HISS predicts that Cl incorporated on the P sublattice in SrPdP (strontium palladium phosphide) [I41md, #109] (1/10 substitution) has a near-Fermi-level density of states (DOS, window half-width ≈ 0.4 eV) of 0.282 states/eV per atom.